First-principles data

tetragonal CrFe (P4/nmm, No. 129), superlattice with 2/2 periodicity / DFT-PBEsol (remark: not the ground state) / orientation-averaged ρλ product 5.809 10⁻¹⁶ Ω m² / basal-plane ρλ 5.438 10⁻¹⁶ Ω m² / product of resistivity and electron mean free path along the c direction 6.726 10⁻¹⁶ Ω m²